DFT results

(0001)-oriented α-Al₂O₃ with a hydroxylated surface (15.3 bridging OH sites/nm²), band of the bend of OH bonded to three Al (the higher in wavenumber of 2 such; one mode per cell) at the reacting site after the step O-SiMe3* + AlMe3 → O-AlMe2* + SiMe4 (earlier: SiMe3(NMe2) binds at O-H and loses NMe2 as HNMe2), 1.4 nm² cell | DFT (PBEsol) (remark: not checked against measurements; the product may have lower forms) | infrared intensity (per cell, field normal to the surface): 27 km/mol
α-cristobalite SiO2(101) with 4.9 single silanols per nm², band of the bend of CH bonded to two O (the lower in wavenumber of 2 such; one mode per cell) at the reacting site after the step O-Ru(C5H5)* + HCOOH → O-Ru(O2CH)* + CpH (earlier: RuCp2 binds at O-H and loses Cp as CpH), 1.6 nm² cell | rev-vdW-DF2 (remark: not checked against measurements; the product may have lower forms) | infrared intensity (per cell, field normal to the surface): 3.3 km/mol